B-doped Ir Σ5(310) GB (tight-site substitution); PET-MAD (a learned potential); segregation energy per defect: 0.58 eV; excess volume: 0.972 Å
sample 25 of the junction between amorphous Ti$_{0.50}$Si$_{0.50}$ and the underlying Si with one In atom in an interstice of the film (site 1, coordination shell of 1 Ti and 8 Si); a tunnelling model on r2SCAN (VASP, relaxed, spin orbit: False); log10 of the contact resistivity in Ω cm²: -8.73
a Σ9(114) grain boundary in Cu with C in hole 1 and S for its tight atom; PET-MAD (a learned potential); segregation energy per defect: 0.268 eV; boundary energy: 1.00 J/m²; excess volume: 0.998 Å
Si hopping along Ge(for Si³⁺)-O-Si⁴⁺ at a Si(110)/SiO2 interface, model D (across 3: Si-O-Si 125°) at +4.0% strain; PET-MAD (a learned potential); energy change in the hop: 1.47 eV; migration barrier: 2.14 eV
(110) twist grain boundary (Σ = 3) of Mo with C inserted interstitially in cavity 1; PET-MAD (a learned potential, grain ang: 20, relaxed ang: 15); segregation energy per defect: -0.601 eV; boundary energy: 0.179 J/m²; excess volume: 0.219 Å
O-to-O hopping of Ge around Si⁴⁺ in model A of the Si(001)–SiO$_2$ interface (site 18, Si–O–Si = 144° and 154°); PET-MAD (a learned potential); formation energy relative to the atom in crystalline Si: 3.19 eV; energy change in the hop: 1.01 eV
O$_2$/Au(111) (clean surface, strain ε = +2%); PET-MAD (a learned potential); O2 dissociation barrier: 0.00 eV; O2 dissociative adsorption energy: -1.84 eV
(21$\bar{3}$0) ruthenium grain boundary; r2SCAN (our DFT code, on a learned potential's structure, lead ang: 30, transmission mesh ang: 130); specific resistance: 0.5763 fΩ m²
chemisorbed O on 1 ML Ni/Ir(111) strained by -2%; PET-MAD (a learned potential); O adsorption energy at 1/4 ML: -3.91 eV; O adsorption energy from 1/4 to 1/2 ML: -3.28 eV; O adsorption energy from 1/2 to 1 ML: -2.00 eV; upright O vibration at 1/4 ML: 463 cm⁻¹
oxygen on a monolayer of Rh on Ir(111) at +2% strain; the mean of r2SCAN and BEEF-vdW; O adsorption energy at 1/4 ML: -2.05 eV; O adsorption energy from 1/4 to 1/2 ML: -1.68 eV; O adsorption energy from 1/2 to 1 ML: -1.11 eV; energy of swapping the top two layers under oxygen: 0.18 eV/atom
O/W(110) system after a total O$_2$ exposure of 1000 L at T = 350 K; r2SCAN (VASP); adsorption energy of the last O atoms: -3.52 eV; mean O adsorption energy: -4.00 eV
B hopping along Si²⁺-O-Ge(for Si⁴⁺) at a Si(001)/SiO2 interface, model B (across 21: Si-O-Si 150°) with charge +1; PET-MAD (a learned potential); formation energy relative to the atom in crystalline Si and a host with the same charge: 2.87 eV; energy change in the hop: -1.04 eV
Al(CH$_3$) insertion step at the H$_3$C–SiH$_2$Cl bond; CCSD(T) (PySCF, jul-cc-pV(D+d)Z); insertion barrier: 123.02 kJ/mol; reaction energy: -85.19 kJ/mol; singlet-triplet gap of the attacker: 198.09 kJ/mol
a Σ3(112) grain boundary in W with F in hole 1 and H in hole 3 and S for its roomy atom, in a 2-fold cell; LDA (CP2K, on a learned potential's structure); specific resistance: 1.668 fΩ m²
oxygen on a monolayer of Mg on Au(111) at +6% strain; PET-MAD (a learned potential); O adsorption energy at 1/4 ML: -5.29 eV; O adsorption energy from 1/4 to 1/2 ML: -5.37 eV; O adsorption energy from 1/2 to 1 ML: -4.80 eV; upright O vibration at 1/4 ML: 324 cm⁻¹
Σ17(410) grain boundary in Mo, second form, with C in hole 1 and S for its roomy atom and S for its tight atom; LDA (SIESTA, on a learned potential's structure, single-ζ); specific resistance: 1.172 fΩ m²
a Σ9(114) grain boundary in Mo with S for its roomy atom; r²SCAN; segregation energy per defect: -1.64 eV; boundary energy: 0.866 J/m²; excess volume: 1.33 Å; specific resistance: 0.9582 fΩ m²
atomic oxygen on an Ir monolayer on Pt/Ir(111); PET-MAD (a learned potential); O adsorption energy at 1/4 ML: -3.27 eV; O adsorption energy from 1/4 to 1/2 ML: -2.67 eV; O adsorption energy from 1/2 to 1 ML: -1.06 eV; upright O vibration at 1/4 ML: 533 cm⁻¹
C jump for entry 7 (2.42 Å Si–Si bond, 128° Si–O–Si bridge) of the model G Si(110)–SiO$_2$ interface at -4.0% applied strain, following Sn (in place of Si⁰), Si³⁺ and O in that order; PET-MAD (a learned potential); formation energy relative to the atom in crystalline Si: 1.29 eV; energy change in the hop: 2.62 eV
Al(NH$_2$) insertion step at the H$_3$Si–NH$_2$ bond; CCSD(T) at the basis limit; binding energy of the complex: 24.31 kJ/mol; insertion barrier: 46.68 kJ/mol; reaction energy: -137.63 kJ/mol
a Σ13(134) grain boundary in Cu with S for its roomy atom; PET-MAD (a learned potential); segregation energy per defect: -0.474 eV; boundary energy: 0.68 J/m²; excess volume: 0.741 Å
arsenic migrating along the Se-Si(I)-O linkage with selenium replacing Si(0) at the interface between Si(110) and SiO$_2$ at a strain of -1.2% (model A, entry 27, Si-Si bond of 2.33 Å and Si-O-Si angle of 143°); HSE06; formation energy relative to the atom in crystalline Si: 1.08 eV; energy change in the hop: 2.09 eV; migration barrier: 2.19 eV
Σ = 11 (113) boundary in copper; PET-MAD (a learned potential, grain ang: 20, relaxed ang: 12); boundary energy: 0.345 J/m²; excess volume: 0.135 Å
B for Ge in the film (site 9, with 7 Ti and 1 Si as neighbours) at a contact of amorphous Ti0.33(Si,Ge)0.67 on Si0.5Ge0.5, sample 2; PET-MAD (a learned potential, unrelaxed); segregation energy from the bulk: -0.313 eV
oxygen on a monolayer of Os on Ir on Os(0001) at +3% strain; the mean of r2SCAN and BEEF-vdW; O adsorption energy at 1/4 ML: -2.90 eV; O adsorption energy from 1/4 to 1/2 ML: -2.35 eV; O adsorption energy from 1/2 to 1 ML: -1.74 eV; change in work function at 1/4 ML: -0.01 eV; upright O vibration at 1/4 ML: 467 cm⁻¹; energy of swapping the top two layers under oxygen: 0.029 eV/atom
B_Si at the a-Co$_{0.50}$Si$_{0.50}$/Si contact (sample 1, plane 1, site 2, neighbours: 3 Co, 4 Si); r2SCAN (our DFT code, unrelaxed); segregation energy from the bulk: -0.472 eV; shift of the electron barrier: -0.00834 eV
In_Si at the a-Hf$_{0.50}$Si$_{0.50}$/Si contact (sample 3, plane 2, site 2, neighbours: 1 Hf, 4 Si); a tunnelling model on HSE06+SOC; log10 of the contact resistivity in Ω cm²: -8.73
substitutional Sn on Si site 1 of plane 4, with 4 Si nearest neighbors, in sample 2 of an amorphous Zr$_{0.50}$Si$_{0.50}$ contact to Si; r2SCAN (VASP, relaxed, force limit: 0.01, spin orbit: False); segregation energy from the bulk: 0.109 eV; shift of the electron barrier: -0.0194 eV; volume added by the dopant: 7.19 Å³
S for Si in plane 2 (site 2, with 1 Ti and 4 Si as neighbours) at a contact of amorphous Ti0.50Si0.50 on Si, sample 26; r2SCAN (VASP, relaxed); segregation energy from the bulk: -1.33 eV; shift of the electron barrier: -0.0784 eV; volume added by the dopant: 4.43 Å³
substitutional Se on Si site 1 of plane 1, with 4 Si nearest neighbors, in sample 19 of an amorphous Ti$_{0.50}$Si$_{0.50}$ contact to Si; r2SCAN (VASP, relaxed); segregation energy from the bulk: -1.15 eV; shift of the electron barrier: -0.106 eV; volume added by the dopant: 9.05 Å³
sample 1 of the junction between amorphous Ti$_{0.50}$Ge$_{0.50}$ and the underlying Ge with one Sb atom in an interstice of the film (site 1, coordination shell of 3 Ti and 5 Ge); PET-MAD (a learned potential, unrelaxed); segregation energy from the bulk: 0.634 eV
Sb_Si at the a-Ti$_{0.50}$Si$_{0.50}$/Si contact (sample 17, plane 1, site 1, neighbours: 2 Ti, 5 Si); PET-MAD (a learned potential, unrelaxed); segregation energy from the bulk: -0.106 eV